Computed values

La6Sb3Te2Se in C2/m by r2SCAN+rVV10 => band centre from the Fermi level (filled shells, Sb 5p) -2.42 eV, electrons per atom (filled shells, Te 5s) 1.6, band centre from the Fermi level (filled shells, Te 5s) -12.10 eV, electrons per atom (filled shells, Te 5p) 4.4, band centre from the Fermi level (filled shells, Te 5p) -3.89 eV, electrons per atom (filled shells, Se 4p) 4.6
CaAg$_{2}$O$_{4}$ in Pbcm, #57 by r2SCAN shifted to the HSE06 gap => refractive index at 589 nm (along a) 2.46, refractive index at 589 nm (along b) 3.14, refractive index at 589 nm (along c) 3.35